First-principles data

Compound & Space group & Theory & Result \\
\hline
Cs$_6$OTe$_2$ & P-3m1, no. 164 & r2SCAN meta-GGA & directionally averaged lattice thermal conductivity κ$_L$ at 300 K 0.320 W/(m·K); lattice contribution to the thermal conductivity normal to the c axis at 300 K 0.349 W/(m·K); κ$_L$ along the c axis at 300 K 0.262 W/(m·K); average lattice thermal conductivity of the isotopically pure crystal at 300 K 0.320 W/(m·K) \\
NiNbTi & I4mm, no. 107 & vdW-DF3-opt2 & mean density of states in a window of roughly ±0.2 eV centred on E$_F$ 0.862 states/eV per atom; avg. Fermi velocity v$_F$ 3.232 10⁵ m/s \\